Computed values

| Compound | Symmetry | Functional | Result |
|---|---|---|---|
| TiZrZn$_{4}$O$_{8}$ | C2/m, monoclinic | DFT (r2SCAN) | electron DOS effective mass 1.1 m_0; 300 K effective density of conduction-band states N$_{C}$ 3e+19 per cm³; E$_{CB2}$ − E$_{CB1}$ 0.51 eV; hole effective mass 1.5 m_0; m*$_{DOS}$,h 1.9 m_0; valence band effective density of states N$_{v}$ at room temperature 6.4e+19 per cm³ |
| AlPtNaO$_{4}$ | Imma, orthorhombic | DFT (r2SCAN) | electron DOS effective mass 2.9 m_0; 300 K effective density of conduction-band states N$_{C}$ 1.2e+20 per cm³; E$_{CB2}$ − E$_{CB1}$ 0.04 eV; hole effective mass 7.8 m_0; m*$_{DOS}$,h 22 m_0; valence band effective density of states N$_{v}$ at room temperature 2.5e+21 per cm³ |
| AgNaRbP | P2$_{1}$/m, monoclinic | r²SCAN+rVV10 | electron DOS effective mass 0.40 m_0; 300 K effective density of conduction-band states N$_{C}$ 6.4e+18 per cm³; E$_{CB2}$ − E$_{CB1}$ 0.23 eV; hole effective mass 1.4 m_0; m*$_{DOS}$,h 2.0 m_0; valence band effective density of states N$_{v}$ at room temperature 6.9e+19 per cm³ |
| PuICl6 | C2/m | r²SCAN+rVV10 | electron DOS effective mass 12 m_0; 300 K effective density of conduction-band states N$_{C}$ 1.1e+21 per cm³; CB1–CB2 separation within the CBM spin channel 0.00 eV; hole effective mass 3.3 m_0; m*$_{DOS}$,h 7.3 m_0; valence band effective density of states N$_{v}$ at room temperature 4.9e+20 per cm³ |
| LuB$_{6}$O$_{12}$H$_{3}$ | R3c, rhombohedral | DFT (r2SCAN) | electron DOS effective mass 0.70 m_0; 300 K effective density of conduction-band states N$_{C}$ 1.5e+19 per cm³; E$_{CB2}$ − E$_{CB1}$ 1.01 eV; hole effective mass 9.7 m_0; m*$_{DOS}$,h 15 m_0; valence band effective density of states N$_{v}$ at room temperature 1.4e+21 per cm³ |
| Cd2SnSiAs4 | I-4 | r²SCAN+rVV10 | electron DOS effective mass 0.050 m_0; 300 K effective density of conduction-band states N$_{C}$ 2.8e+17 per cm³; E$_{CB2}$ − E$_{CB1}$ 0.99 eV; hole effective mass 0.44 m_0; m*$_{DOS}$,h 0.79 m_0; valence band effective density of states N$_{v}$ at room temperature 1.8e+19 per cm³ |
| tetragonal ordered Rb₀.₂₅K₀.₇₅O₂ | I4/mmm | DFT (r2SCAN) | electron DOS effective mass 5.6 m_0; 300 K effective density of conduction-band states N$_{C}$ 3.3e+20 per cm³; CB1–CB2 separation within the CBM spin channel 0.15 eV; hole effective mass 4.2 m_0; m*$_{DOS}$,h 4.6 m_0; valence band effective density of states N$_{v}$ at room temperature 2.5e+20 per cm³ |
| RbCsSiO$_{3}$ | C2/m, monoclinic | DFT (r2SCAN) | electron DOS effective mass 0.41 m_0; 300 K effective density of conduction-band states N$_{C}$ 6.6e+18 per cm³; E$_{CB2}$ − E$_{CB1}$ 1.42 eV; hole effective mass 13 m_0; m*$_{DOS}$,h 12 m_0; valence band effective density of states N$_{v}$ at room temperature 1.1e+21 per cm³ |
| Ag$_{2}$LuErO$_{4}$ | P$\bar{3}$m1, trigonal | DFT (r2SCAN) | electron DOS effective mass 0.61 m_0; 300 K effective density of conduction-band states N$_{C}$ 1.2e+19 per cm³; E$_{CB2}$ − E$_{CB1}$ 1.18 eV; hole effective mass 2.4 m_0; m*$_{DOS}$,h 8.9 m_0; valence band effective density of states N$_{v}$ at room temperature 6.7e+20 per cm³ |
| NaRbCN$_{2}$ | P2/c, monoclinic | DFT (r2SCAN) | electron DOS effective mass 0.67 m_0; 300 K effective density of conduction-band states N$_{C}$ 1.4e+19 per cm³; E$_{CB2}$ − E$_{CB1}$ 0.81 eV; hole effective mass 3.0 m_0; m*$_{DOS}$,h 3.3 m_0; valence band effective density of states N$_{v}$ at room temperature 1.5e+20 per cm³ |
| PtNaRbH$_{6}$ | P312, trigonal | DFT (r2SCAN) | electron DOS effective mass 2.4 m_0; 300 K effective density of conduction-band states N$_{C}$ 9.3e+19 per cm³; E$_{CB2}$ − E$_{CB1}$ 0.90 eV; hole effective mass 1.9 m_0; m*$_{DOS}$,h 2.7 m_0; valence band effective density of states N$_{v}$ at room temperature 1.1e+20 per cm³ |
| BaP$_{2}$TeS$_{8}$ | R$\bar{3}$, rhombohedral | DFT (r2SCAN) | electron DOS effective mass 4.9 m_0; 300 K effective density of conduction-band states N$_{C}$ 2.7e+20 per cm³; E$_{CB2}$ − E$_{CB1}$ 0.00 eV; hole effective mass 2.0 m_0; m*$_{DOS}$,h 6.1 m_0; valence band effective density of states N$_{v}$ at room temperature 3.8e+20 per cm³ |